[DFT (LDA)] InAlBaPo₄ [P422]: harmonic mean of the directional hole effective masses = 0.191 m₀